DFT results

optB86b-vdW gives rock salt SrO a TO phonon at Γ of 211 cm⁻¹. As measured, it has a zone-centre TO phonon of 227 cm⁻¹. vdW-DF3-opt2 predicts that rock salt PbSe [#225] has a TO phonon at Γ of 50.0 cm⁻¹. Experimentally, it has a zone-centre TO phonon of 44 cm⁻¹ (NaCl type, 77 K). r²SCAN-L gives rock salt YbS [#225] a TO phonon at Γ of 222 cm⁻¹. Measurements on it find a zone-centre TO phonon of 195 cm⁻¹ (300 K). HSE06+D3 gives rock salt RbBr a TO phonon at Γ of 96.4 cm⁻¹. Experiment gives RbBr (Fm-3m) a zone-centre TO phonon of 88 cm⁻¹ (infrared reflectivity oscillator fit). LAK predicts that zinc blende InP has a TO phonon at Γ of 291 cm⁻¹. In the lab, InP (F-43m) shows a zone-centre TO phonon of 307 cm⁻¹ (ZnS structure, infrared reflectivity oscillator fit). vdW-DF3-opt2 predicts that rock salt KF has a TO phonon at Γ of 194 cm⁻¹. In experiments on it, the zone-centre TO phonon is 191 cm⁻¹ (table mostly at 300 K). revPBE+D3 predicts that YAG (Y3Al5O12) [#230] (remark: the highest polar mode's) has a TO phonon at Γ of 780 cm⁻¹. PBE+U gives cubic silver molybdenum oxide (Ag2MoO4) [#227] (remark: the highest polar mode's) a TO phonon at Γ of 751 cm⁻¹. B3LYP gives Mn3O4 [I41/amd] (remark: the highest polar mode's) a TO phonon at Γ of 587 cm⁻¹. rev-vdW-DF2 predicts that cubic BaZrO3 [#221] (remark: the highest polar mode's) has a TO phonon at Γ of 500 cm⁻¹. r²SCAN+rVV10 predicts that KYbW2O8 [C2/c] (remark: the highest polar mode's) has a TO phonon at Γ of 929 cm⁻¹. r²SCAN+D4 predicts that Rb2ZrF6 [P-3m1] (remark: the highest polar mode's) has a TO phonon at Γ of 501 cm⁻¹. PBE0 predicts that geikielite (MgTiO3) [#148] (remark: the highest polar mode's) has a TO phonon at Γ of 729 cm⁻¹. OFR2 gives zinc-blende GaAs [F-43m] a TO phonon at Γ of 266 cm⁻¹. In experiments on GaAs (F-43m), the zone-centre TO phonon is 269 cm⁻¹ (zincblende, 300 K, high-resistivity, oscillator fit to infrared data). hybrid DFT (HSE06) predicts that orthorhombic tantalum nitride (Ta3N5) [#63] (remark: the highest polar mode's) has a TO phonon at Γ of 868 cm⁻¹. r²SCAN+D4 gives 1T-ZrSe2 [#164] (remark: the highest polar mode's) a TO phonon at Γ of 251 cm⁻¹. DFT (r2SCAN) predicts that monoclinic potassium gadolinium fluoride (K3GdF6) [#14] (remark: the highest polar mode's) has a TO phonon at Γ of 378 cm⁻¹. DFT (PBE) predicts that rock salt NaF has a TO phonon at Γ of 224 cm⁻¹. In experiments on NaF (Fm-3m), the zone-centre TO phonon is 246.2 cm⁻¹ (300 K). PBE+D3 predicts that BiTeI [P3m1] (remark: the highest polar mode's) has a TO phonon at Γ of 151 cm⁻¹. LAK gives NaCl-type RbI a TO phonon at Γ of 82.3 cm⁻¹. When it is measured, the zone-centre TO phonon is 75 cm⁻¹ (infrared reflectivity oscillator fit). DFT (LDA) gives pyrophanite (MnTiO3) [R-3] (remark: the highest polar mode's) a TO phonon at Γ of 627 cm⁻¹. r²SCANh gives rock salt InTe a TO phonon at Γ of 80.9 cm⁻¹. DFT (PBEsol) predicts that Al2W3O12 [Pbcn] (remark: the highest polar mode's) has a TO phonon at Γ of 1038 cm⁻¹. r²SCAN+rVV10 predicts that orthorhombic potassium niobium oxide (KNb3O8) [#63] (remark: the highest polar mode's) has a TO phonon at Γ of 997 cm⁻¹. PBE0 gives inverse spinel NiFe2O4 [#74] (remark: the highest polar mode's) a TO phonon at Γ of 691 cm⁻¹. PET-OMAD, harmonic, on a structure that the potential relaxed and DFT didn't predicts that zinc blende CdTe has a TO phonon at Γ of 143 cm⁻¹. In experiments on it, the zone-centre TO phonon is 140 cm⁻¹ (single crystal, 293 K, polished on pitch, infrared reflectivity). r²SCAN+D4 predicts that B1 CaSe has a TO phonon at Γ of 183 cm⁻¹. In the lab, it shows a zone-centre TO phonon of 168 cm⁻¹. PBE+U predicts that sulvanite Cu3VS4 (remark: the highest polar mode's) has a TO phonon at Γ of 436 cm⁻¹. HSEsol gives CaWO4 [I41/a] (remark: the highest polar mode's) a TO phonon at Γ of 813 cm⁻¹. LAK predicts that rock salt PbTe (remark: negative for an imaginary frequency, so the structure is unstable in this method) has a TO phonon at Γ of -56.4 cm⁻¹. Measurements on PbTe (Fm-3m) find a zone-centre TO phonon of 1 THz (neutron scattering). vdW-DF-cx predicts that fluorite-type SrCl2 [#225] has a TO phonon at Γ of 143 cm⁻¹. In experiments on it, the zone-centre TO phonon is 138 cm⁻¹ (single crystal, 300 K, from classical oscillator fit to measured reflectivity, far-infrared reflectivity). DFT (r2SCAN) gives chalcopyrite ZnGeP2 [#122] (remark: the highest polar mode's) a TO phonon at Γ of 394 cm⁻¹.